Computed values

compound & system & theory & remark & result \\
\hline
Pd substituting for one Cu atom in the first layer of the Cu(100) surface & - & r2SCAN+rVV10 on rescaled rev-vdW-DF2 geometries & the same calculation in rev-vdW-DF2 missed its lab check on pure metals & E_f(Pd_Cu) with respect to solid Pd and Cu -0.45 eV; impurity segregation energy, E(this site) − E(same site type 5.4 Å deep) -0.08 eV \\
near-interface oxygen vacancy in the HfO2/In-terminated InP(001) stack & 0.3 Å into the amorphous HfO2 from interface 1, the upper cation-terminated (001) face of InP against HfO2, at a site bonded to 1 Hf + 2 In & r2SCAN & one site in one model; one charge is only metastable; includes a wider rearrangement of the stack; not converged with the cell's size; a lower structure may be missing; the same calculation in HSE06 missed its lab check & +2/+1 trap level above the InP valence band edge 1.74 eV; +2/0 trap level above the InP valence band edge 1.24 eV \\